We ran r2SCAN+rVV10 on the reaction MoCl5 → MoCl4* + Cl* at a full inhibitor layer of trimethoxy(propyl)silane (bound by Si(nPr)(OMe)3 → SiC6H15O3* + ½ H2; 1.4 per nm²), less one molecule per cell, on clean (0001) surface of cobalt (supercell area of 1.47 nm²) (remark: not checked against measurements; an unconfirmed saddle) and found that its transition-state energy referenced to the reactants at infinite separation is -4.88 eV and its ΔE‡ (from the adsorbed state) is 0.04 eV.
We ran rev-vdW-DF2//r2SCAN+rVV10 on the reaction Ru(dmpd)2 → C14H21Ru* + H* (by C-H scission; Ru(dmpd)2 = bis(2,4-dimethylpentadienyl)ruthenium) at a full inhibitor layer of butanethiol (bound by BuSH → C4H9S* + ½ H2; 6.1 per nm²), less one molecule per cell, on clean (111) surface of copper (supercell area of 1.48 nm²) (remark: not checked against measurements; a higher saddle may lie on the way; a surface atom is drawn up, over an unknown barrier; an unconfirmed saddle) and found that its transition-state energy referenced to the reactants at infinite separation is 3.29 eV, its ΔE‡ (from the adsorbed state) is 3.81 eV and its transition-state energy difference between the inhibited and uninhibited surfaces (inhibited − uninhibited, each at its best site) is 2.86 eV.
When the reaction O-[C4H11Si]* + MoO2Cl2 → O-MoOCl2(O[C4H11Si])* at a full inhibitor layer of butylsilane (bound by SiH3(nBu) + H* → SiC4H11* + H2; 2.7 per nm²), less one molecule per cell, on amorphous Al2O3 with 7.2 OH per nm² (1.11 nm² cell) is calculated with rev-vdW-DF2//r2SCAN+rVV10 (remark: not checked against measurements; an unconfirmed saddle; one patch of a glass that a learned potential made; the slab has a lower form; the top may be a constrained point on the way into the layer), the transition-state energy referenced to the reactants at infinite separation is -0.03 eV and the ΔE‡ (from the adsorbed state) is 0.54 eV.
We ran optB88-vdW//r2SCAN+rVV10 on the reaction Cu(dmap)2 → Cu(dmap)* + dmap* (Cu(dmap)2 = bis(1-dimethylamino-2-propoxo)copper) on clean (100)-oriented TiN surface (supercell area of 1.78 nm²) (remark: r2SCAN+rVV10 missed its lab check on barriers; a higher saddle may lie on the way; a lower path may exist; a structure isn't fully relaxed) and found that its transition-state energy referenced to the reactants at infinite separation is -3.67 eV.
We ran optB88-vdW//r2SCAN+rVV10 on the reaction Hf(NMe2)4 → Hf(NMe2)3* + NMe2* (Hf(NMe2)4 = tetrakis(dimethylamido)hafnium) at a full inhibitor layer of 1-hexene (bound by BuCHCH2 → C6H11* + ½ H2; 3.4 per nm²) on clean (110) surface of tungsten (supercell area of 1.48 nm²) (remark: not checked against measurements; from a constrained structure, not a true saddle) and found that its transition-state energy referenced to the reactants at infinite separation is 2.74 eV, its ΔE‡ (from the adsorbed state) is 3.88 eV and its transition-state energy difference between the inhibited and uninhibited surfaces (inhibited − uninhibited, each at its best site) is 5.70 eV.
When the reaction [C6H5O]* + Ru(tmm)(CO)3 → [C6H5O]Ru(tmm)(CO)2* + CO (Ru(tmm)(CO)3 = tricarbonyl(trimethylenemethane)ruthenium) at a full inhibitor layer of phenol (bound by phenol → C6H5O* + ½ H2; 2.5 per nm²) on clean (0001) surface of ruthenium (supercell area of 1.57 nm²) is calculated with optB88-vdW//r2SCAN+rVV10 (remark: not checked against measurements), the transition-state energy referenced to the reactants at infinite separation is 1.03 eV, the ΔE‡ (from the adsorbed state) is 1.73 eV, the energy change of reaction from isolated reactants to adsorbed products is 0.58 eV and the energy of the separated products relative to the separated reactants is 0.81 eV.
We ran optB88-vdW//r2SCAN+rVV10 on the reaction Ru(EtCp)2 → C14H17Ru* + H* (by C-H scission; Ru(EtCp)2 = bis(ethylcyclopentadienyl)ruthenium) at a full inhibitor layer of pyridine (bound by pyridine → C5H4N* + H*; 2.0 per nm²) on amorphous MoO3 with an OH density of 4.1 nm⁻², as a model of native Mo oxide (supercell area of 1.46 nm²) (remark: not checked against measurements; a higher saddle may lie on the way; a structure isn't fully relaxed; from a constrained structure, not a true saddle; its electronic state is in doubt; one patch of a glass that a learned potential made) and found that its transition-state energy referenced to the reactants at infinite separation is 2.38 eV, its ΔE‡ (from the adsorbed state) is 3.72 eV and its transition-state energy difference between the inhibited and uninhibited surfaces (inhibited − uninhibited, each at its best site) is 2.51 eV.
We ran r2SCAN+rVV10 on the reaction Hf(NMe2)4 → C8H23HfN4* + H* (by C-H scission; Hf(NMe2)4 = tetrakis(dimethylamido)hafnium) at a full inhibitor layer of (dimethylamino)trimethylsilane (bound by SiMe3(NMe2) → SiC5H14N* + H*; 2.7 per nm²), less one molecule per cell, on bare CoSi2(111) with the surface stacking sequence Si/Co/Si (supercell area of 1.10 nm²) (remark: not checked against measurements) and found that its transition-state energy referenced to the reactants at infinite separation is 0.33 eV, its ΔE‡ (from the adsorbed state) is 1.50 eV, its transition-state energy difference between the inhibited and uninhibited surfaces (inhibited − uninhibited, each at its best site) is 2.94 eV and its energy change of reaction from isolated reactants to adsorbed products is -0.43 eV.